Simulation summary

crystal  case  method  remark  result
bare Ru(0001) surface  reaction RuCpEt(CO)2 → C9H9O2Ru* + H* (by C-H scission; RuCpEt(CO)2 = dicarbonyl(cyclopentadienyl)(ethyl)ruthenium) at a full inhibitor layer of butanethiol (bound by BuSH → C4H9S* + ½ H2; 5.7 per nm²), less one molecule per cell,, A = 1.57 nm² per cell  r²SCAN+rVV10  an unconfirmed saddle  length of the reacting C–H bond in the transition-state structure 1.37 Å; length of the reacting H–Ru bond in the transition-state structure 1.67 Å; length of the reacting C–Ru bond in the transition-state structure 2.70 Å
bare Cu(111) surface  reaction Ru(EtCp)2 → C14H17Ru* + H* (by C-H scission; Ru(EtCp)2 = bis(ethylcyclopentadienyl)ruthenium) at a full inhibitor layer of pivalic acid (bound by tBuCOOH → C5H9O2* + ½ H2; 3.4 per nm²), less one molecule per cell,, A = 1.48 nm² per cell  r²SCAN+rVV10  the inhibitors move aside, over an unknown barrier  length of the reacting C–H bond in the transition-state structure 1.74 Å; length of the reacting H–Cu bond in the transition-state structure 2.18 Å; length of the reacting C–Cu bond in the transition-state structure 1.99 Å